Calculated properties

crystal & symmetry & case & theory & remark & γ$_{surf}$ [J/m^2] \\
\hline
Zr4Zn2S & C2/m & (100) surface, 8.9 Å film & LDA & doubtful: it includes the strain energy of another functional's geometry & 2.09 \\
NiPS(010) surface & P2$_1$/c, #14 & 5.5 Å thin film & MACE-MPA-0 (machine-learned potential) & - & 0.44 \\
TaGa2Al & I4/mmm & (100) surface, 7.6 Å film & PET-OMAD-S (machine-learned potential) & - & 1.67 \\
Ni$_2$TaMg(110) surface & P4/mmm, #123 & 6.5 Å thin film & r²SCAN+rVV10 & - & 2.01 \\
FeMnBaP$_2$(100) surface & I$\bar{4}$m2, #119 & 7.6 Å thin film & r²SCAN & - & 0.92 \\
AuCaSr$_2$(110) surface & Pnma, #62 & 9.4 Å thin film & optB86b-vdW & doubtful: it includes the strain energy of another functional's geometry & 0.58 \\
Al$_8$CuRh$_2$(010) surface & C2/m, #12 & 13.6 Å thin film & HISS & doubtful: it includes the strain energy of another functional's geometry & 1.15 \\
InPt$_2$Pu$_2$(100) surface & P4/mbm, #127 & 7.6 Å thin film & GGA-PBEsol & not the ground state & 1.50 \\